compound & space group & case & theory & total beryllium spin population [electrons] & total gallium spin population [electrons] & total nitrogen spin population [electrons] \\
\hline
wurtzite GaN & P6$_3$mc & Be-vacancy pair (Be$_{\mathrm{Ga}}$–v$_{\mathrm{Ga}}$), net charge -2, spin quantum number 1, approx. C1 local symmetry & r²SCAN on HSE06 geometries & -0.01 & -0.03 & 2.03 \\